First-principles data

Task: estimate the BEEF-vdW, on RPBE's structures result for the (01-12) surface of Dy2SeS [R3m].
Answer: adsorption energy ΔE_N calculated with the BEEF-vdW functional -0.92 eV